First-principles data

Compound & Space group & Case & experiment & Method & Theoretical band-gap energy [eV] \\
\hline
hexagonal Li$_3$As & No. 191 & - & - & GW (G0W0 from PBE) & 1.95 \\
monoclinic WSTe & No. 6 & biaxial ε$_∥$ = +1%, (001) plane & - & PBE0@PBE & 1.46 \\
CrSi2-type TaGe$_2$ & - & biaxial ε$_∥$ = +0.75%, (0001) plane & unstrained TaGe2 (C40, P6222): band gap 0 eV (a metal, no gap) & MS2 & 0.00 \\
Sn$_2$HfTe$_4$Se$_2$ & - & isolated sheet, lattice fixed to that of Sn$_2$GeTe$_4$Se$_2$ & - & GGA-PBEsol & 0.00 \\
monoclinic HfSn$_2$SiO$_8$ & No. 10 & - & - & PW91 & 2.16 \\
tetragonal SrMoO$_4$ & - & applied [001]–[110] shear of +3% & - & HSEsol & 5.14 \\
orthorhombic ordered LuSi$_{0.5}$Ge$_{0.5}$ & No. 31 & - & - & DFT-LDA & 0.00 \\
trigonal Sn$_3$PtSe$_8$ & No. 164 & biaxial ε$_∥$ = -1%, (0001) plane & - & DFT-LDA & 0.00 \\
monoclinic Ga$_2$B$_3$N$_3$P$_2$ & No. 8 & 5 GPa & - & GGA-PBE & 1.02 \\
hexagonal ordered Ge$_{1.5}$Si$_{1.5}$N$_4$ & No. 174 & - & - & HSE06@PBE & 4.76 \\
orthorhombic Pb$_2$SbNbO$_6$ & No. 38 & biaxial ε$_∥$ = +1.2%, (001) plane & - & HSE06@PBE & 1.18 \\
RbO4I & F-43m & at 3 GPa & - & PBE0 & 4.35 \\